Simulation summary

| Compound | Symmetry | Case | Method | Remark | Result | lab value |
|---|---|---|---|---|---|---|
| PbSnS2 | Amm2 | +1% biaxial strain in the (001) plane | rVV10 | - | mh* (harmonic average over directions) 0.224 m_e; strain energy Es 1.856 meV/atom; average in-plane stress (tensile positive) 1.188 GPa | - |
| C6H10INO2 | P-1 | at 8 GPa | rVV10 | - | mh* (harmonic average over directions) 2.079 m_e | - |
| SrBi2O6 | P-31m | - | r2SCAN | - | mh* (harmonic average over directions) 3.846 m_e | - |
| CuInTe2 | Pm | - | TASK | - | mh* (harmonic average over directions) 0.314 m_e | CuInTe2 (chalcopyrite, I-42d): hole mass 0.158 m_e (split-off, optical) |
| BaAl2Ga2O7 | P63/m | - | r2SCAN | - | mh* (harmonic average over directions) 2.276 m_e | - |
| PbSi4C5 | Cm | - | GFN1-xTB (tight binding) | - | mh* (harmonic average over directions) 1.273 m_e; polycrystalline shear modulus in the Voigt-Reuss-Hill approximation 117.0 GPa; Young's modulus E in the Hill approximation 289.3 GPa; Poisson's ratio (Hill) 0.236; longitudinal sound velocity vl (polycrystalline) 8.100 km/s | - |
| AlInS3 | R3m | - | TASK | - | mh* (harmonic average over directions) 0.761 m_e | - |
| SrCaAl2O5 | Cm | - | PBEsol+D3 | doubtful | mh* (harmonic average over directions) 1.348 m_e | - |
| YSeO3F | P-1 | - | AM05 | - | mh* (harmonic average over directions) 2.055 m_e | - |
| Al6NP3As2 | Pm | - | r2SCAN | - | mh* (harmonic average over directions) 0.457 m_e | - |
| Si (elemental silicon) | C2/m | +1.2% biaxial strain in the (010) plane | rMS-RPBEl | - | mh* (harmonic average over directions) 0.283 m_e | unstrained Si (diamond, Fd-3m): hole mass 0.5 m_e (298 K) |
| ordered Ga0.8Al0.2As | I-4 | +0.5% biaxial strain in the (001) plane | LDA | - | mh* (harmonic average over directions) 0.115 m_e; strain energy Es 0.399 meV/atom; average in-plane stress (tensile positive) 0.582 GPa | - |
| Ta3NbO10 | Cm | -1.6% biaxial strain in the (001) plane | vdW-DF-cx | doubtful | mh* (harmonic average over directions) 2.128 m_e | - |
| MgPdO3 | P63/mmc | - | MGGAC | - | mh* (harmonic average over directions) 2.158 m_e | - |
| Sr9Te2SeC9 | P-62m | - | PBEsol | - | mh* (harmonic average over directions) 0.562 m_e | - |
| Al3Ga2P2As3 | Cm | - | PBEsol | - | mh* (harmonic average over directions) 0.244 m_e | - |
| Mg2AsBiO6 | R3 | - | LDA | - | mh* (harmonic average over directions) 2.512 m_e | - |
| YBiC3N6 | Cm | - | LAK | - | mh* (harmonic average over directions) 0.360 m_e; optical transition energy (median) 6.103 eV | - |
| BaCaCdSb2 | Cmc21 | - | r2SCAN | - | mh* (harmonic average over directions) 0.244 m_e | - |
| cubic YOH | F-43m | - | PBEsol | - | mh* (harmonic average over directions) 1.714 m_e | - |
| C6H11AuCl2S3 | P212121 | +1% uniaxial strain along [001] | r²SCAN+D3(BJ) | - | mh* (harmonic average over directions) 4.899 m_e; strain energy Es 0.067 meV/atom; σ_uniaxial (tensile > 0) 0.173 GPa | - |
| Cu2HgSiS4 | I-42m | at 6 GPa | OFR2 | - | mh* (harmonic average over directions) 0.419 m_e | - |
| half-Heusler TiPtGe | F-43m | +1.5% uniaxial strain along [110], other dimensions held | rSCAN | - | mh* (harmonic average over directions) 0.673 m_e; strain energy Es 2.837 meV/atom; σ_uniaxial (tensile > 0) 3.910 GPa | - |
| cubic boron nitride | - | - | r2SCAN | - | mh* (harmonic average over directions) 0.502 m_e | - |